DFT results

polar orthorhombic (Pca2_1) ZrO2, La on 6.25% of cation sites, Ga on 6.25% of cation sites, compensating O vacancies on 3.12% of O sites, cell and ions relaxed to zero stress, single Zr28La2Ga2O62 SQS cell by HSE06 hybrid DFT (remark: not checked against measurements; the polar phase is strongly distorted) -> ε∞ (mean) 4.55
P21/c monoclinic phase of ZrO2 with Mn dopants at 6.25% of cation sites and charge-neutralizing O vacancies at 3.12% of sites, cell and ions relaxed to zero stress, single Zr30Mn2O62 SQS cell by r2SCAN+rVV10 (remark: not checked against measurements) -> ε∞ (mean) 4.84